DFT results

SrAl2Se4 in Cccm, orthorhombic
functional: r2SCAN+rVV10
rms vibrational amplitude of strontium along a single axis at T = 298 K: 0.118 Å
rms vibrational amplitude of aluminum along a single axis at T = 298 K: 0.102 Å
rms vibrational amplitude of selenium along a single axis at T = 298 K: 0.104 Å

spinel Co3Se4 in Fd-3m
functional: r2SCAN and HSE06
highest infrared-active longitudinal optical mode frequency: 294 cm⁻¹

calcium tantalum oxynitride in Pmc21, orthorhombic, electrons in the conduction band
functional: r2SCAN with spin–orbit coupling
Seebeck coefficient α for a doping density of 1e+18/cm³ at 300 K: -478 μV K⁻¹
Seebeck coefficient α for a doping density of 1e+19/cm³ at 300 K: -285 μV K⁻¹
Seebeck coefficient α for a doping density of 1e+20/cm³ at 300 K: -134 μV K⁻¹
Seebeck coefficient α for a doping density of 1e+21/cm³ at 300 K: -76 μV K⁻¹

Bi2MoO6 in Cmce, orthorhombic
functional: HSE06 with spin–orbit coupling
intrinsic charge-carrier density (n_i, 600 K): 1.3e+16 per cm³
intrinsic charge-carrier density (n_i, 900 K): 5.8e+17 per cm³

Fe6Ge5 in C2/m, monoclinic, T/K = 300
functional: DFT (r2SCAN)
size of cubic forces relative to harmonic forces in per cent for classical thermal motion: 18
percent of heat-carrying phonon scattering due to four-phonon processes: 6
percentage of κ_lat carried by phonon coherences: 22

ZrTi2O6 in Cm, monoclinic
functional: DFT (r2SCAN)
shortest Ti–O bond length: 1.81 Å
shortest Zr–O bond length: 2.05 Å

Ba2NF in R-3m, rhombohedral
functional: DFT (r2SCAN)
optical dielectric constant: 4.82
real part of the refractive index: 2.19
birefringence: 0.223
electronic zero-frequency reflectivity R(0): 0.140
electronic polarizability: 12.3 Å³ per formula unit
highest infrared-active longitudinal optical mode frequency: 436 cm⁻¹

MgCdSeS in P3m1, trigonal
functional: DFT (r2SCAN)
refractive index for light polarized perpendicular to the c axis: 2.216
refractive index for light polarized along the c axis: 2.203

Ca2LaTaN4 in Pmn21, orthorhombic
functional: DFT (r2SCAN)
stiffness coefficient c11: 154 GPa
stiffness coefficient c12: 105 GPa
stiffness coefficient c13: 87.9 GPa
stiffness coefficient c22: 144 GPa
stiffness coefficient c23: 80.4 GPa
stiffness coefficient c33: 83.2 GPa

Mg2GaTaN4 in Pmn21, orthorhombic, T/K = 300
functional: DFT (r2SCAN)
cutoff frequency for 50% of the phonon heat transport in 100 nm grains: 104 cm⁻¹
cutoff frequency for 90% of the phonon heat transport in 100 nm grains: 263 cm⁻¹

PtS in P42/mmc, at 600 K
functional: DFT (r2SCAN)
wavenumber below which vibrational modes carry 50% of the heat current: 70 cm⁻¹
wavenumber below which vibrational modes carry 90% of the heat current: 142 cm⁻¹

K3Tm(PO4)2 in P21/m, monoclinic
functional: DFT (r2SCAN)
average on-site IFC (K): 54 N/m
average on-site IFC (Tm): 221 N/m
average on-site IFC (P): 1016 N/m
average on-site IFC (O): 320 N/m

YPt5Sb in P4/mmm, tetragonal
functional: DFT (r2SCAN)
plasma energy ħω_p: 2.8 eV
rms electron speed at E_F: 0.65 ×10⁶ m/s
logarithmic average phonon frequency ω_log: 9.8 meV
α²F(ω)/ω-weighted RMS phonon energy: 12 meV
λ⟨ω²⟩: 18 meV²
energy below which phonons contribute 50% of the EPC constant λ: 11 meV

Mg2ZnBi2 in Ibam, at 300 K
functional: r2SCAN+rVV10
cutoff frequency for 50% of the phonon heat transport in 100 nm grains: 29 cm⁻¹
cutoff frequency for 90% of the phonon heat transport in 100 nm grains: 61 cm⁻¹

HfSi2O6 in C2/c
functional: DFT (r2SCAN)
static dielectric constant κ: 7.1

double perovskite strontium aluminum niobate
functional: DFT (r2SCAN)
strongest IR peak position: 306 cm⁻¹
integrated molar absorption coefficient of the strongest IR band: 6346 km/mol
sum of IR intensities: 11637 km/mol
highest infrared-active longitudinal optical mode frequency: 782 cm⁻¹

SrMg2F6 in P-31m, at 300 K
functional: DFT (r2SCAN)
size of cubic forces relative to harmonic forces in per cent for classical thermal motion: 19
percent of heat-carrying phonon scattering due to four-phonon processes: 8
percentage of κ_lat carried by phonon coherences: 7

ordered SnTe0.5S1.5 in C2/m, monoclinic
functional: r2SCAN+rVV10 and r2SCAN
mean polar LO phonon energy: 31 meV

Y4N2Te2Se in C2/m, monoclinic, electrons in the conduction band
functional: r2SCAN with spin–orbit coupling
remark: The undoped crystal's own electrons and holes change the coefficient by 10 μV/K or more up to 10¹⁸ per cm³ at 600 K and up to 10¹⁹ at 900 K, and the second set's often at heavier doping and lower temperature too. Those values hang on the gap, and on giving electrons and holes the same relaxation time. r2SCAN usually makes a gap too narrow. HSE06 gives these bands a gap of 1.05 eV
largest ratio of power factor to scattering time at 300 K: 13 ×10¹⁰ W/(m K² s)
largest ratio of power factor to scattering time at 600 K: 25 ×10¹⁰ W/(m K² s)
largest ratio of power factor to scattering time at 900 K: 32 ×10¹⁰ W/(m K² s)

copper germanium selenide in Cc, monoclinic, electrons in the conduction band
functional: HSE06 with spin–orbit coupling
Seebeck coefficient α for a doping density of 1e+18/cm³ at 300 K: -176 μV K⁻¹
Seebeck coefficient α for a doping density of 1e+19/cm³ at 300 K: -65 μV K⁻¹
Seebeck coefficient α for a doping density of 1e+20/cm³ at 300 K: -64 μV K⁻¹

La2Cu(SeO3)4 in P21/c
functional: DFT (r2SCAN)
average on-site IFC (La): 163 N/m
average on-site IFC (Cu): 242 N/m
average on-site IFC (Se): 544 N/m
average on-site IFC (O): 225 N/m

magnesium orthotellurate in R-3, rhombohedral
functional: DFT (r2SCAN)
Mg c-axis RMS displacement at 298 K: 0.073 Å
rms vibrational amplitude of magnesium in a direction perpendicular to c at 298 K: 0.072 Å
Te c-axis RMS displacement at 298 K: 0.052 Å
rms vibrational amplitude of tellurium in a direction perpendicular to c at 298 K: 0.052 Å
O c-axis RMS displacement at 298 K: 0.074 Å
rms vibrational amplitude of oxygen in a direction perpendicular to c at 298 K: 0.074 Å

Sn3GeO5 in P21, monoclinic
functional: DFT (r2SCAN)
stiffness coefficient c46: 1.7 GPa

K2Na2Gd4Nb2O13 in C2/c, monoclinic
functional: r2SCAN and HSE06
static dielectric constant κ: 12.6

MgTiTeO6 in P-31c, trigonal, electrons in the conduction band
functional: HSE06 with spin–orbit coupling
largest ratio of power factor to scattering time at 300 K: 5.6 ×10¹⁰ W/(m K² s)
largest ratio of power factor to scattering time at 600 K: 16 ×10¹⁰ W/(m K² s)
largest ratio of power factor to scattering time at 900 K: 21 ×10¹⁰ W/(m K² s)

BaCo2(PO4)2 in R-3, rhombohedral, T/K = 600
functional: r2SCAN+U
cutoff frequency for 50% of the phonon heat transport in 100 nm grains: 85 cm⁻¹
cutoff frequency for 90% of the phonon heat transport in 100 nm grains: 358 cm⁻¹

SrAg2GeS4 in I222, orthorhombic
functional: DFT (r2SCAN)
gravimetric heat capacity at constant volume (298 K): 0.366 J/g·K

chalcocyanite (cupric sulfate)
functional: DFT (r2SCAN)
F_vib(50 K): 91 meV atom⁻¹
F_vib(100 K): 89 meV atom⁻¹
F_vib(200 K): 81 meV atom⁻¹
F_vib(298 K): 66 meV atom⁻¹
F_vib(600 K): -11 meV atom⁻¹
F_vib(1000 K): -165 meV atom⁻¹

CaLa4Te5 in I4/mmm
functional: DFT (r2SCAN)
relative increase in electrical resistivity with temperature at 300 K: 0.34 % per K
ρ(77 K): 8.7 micro-ohm cm
8 nm wire resistivity at 300 K along the best of three axes: 49 micro-ohm cm
current-weighted average electron MFP ⟨ℓ⟩ at 300 K: 5.0 nm
Drude lifetime τ_D at T = 300 K: 8.1 fs
Wiedemann–Franz estimate of κ_e at T = 300 K: 18 W/mK

L12 TaIr3
functional: DFT (r2SCAN)
dν/dP of the highest-wavenumber mode: 1.3 cm-1/GPa
−d ln ω_max/d ln V: 2.65
minimum mode Grüneisen parameter γ_min (ω ≥ 50 cm-1): 2.65
bulk modulus B: 350 GPa

Ba2ZrTe2S2 in I4/mmm, tetragonal
functional: r2SCAN+rVV10
DOS-weighted average phonon frequency ω_av: 130 cm⁻¹
Θ_D from the first moment of the phonon DOS: 249 K
largest gap in the vibrational density of states (VDOS): 77 cm⁻¹
vibrational zero-point energy: 24.1 meV atom⁻¹
gravimetric heat capacity at constant volume (298 K): 0.244 J/g·K

strontium selenite in Pnma, orthorhombic, mobile holes (h⁺)
functional: r2SCAN with spin–orbit coupling
Seebeck coefficient α for a doping density of 1e+18/cm³ at 300 K: 730 μV K⁻¹
Seebeck coefficient α for a doping density of 1e+19/cm³ at 300 K: 532 μV K⁻¹
Seebeck coefficient α for a doping density of 1e+20/cm³ at 300 K: 334 μV K⁻¹
Seebeck coefficient α for a doping density of 1e+21/cm³ at 300 K: 140 μV K⁻¹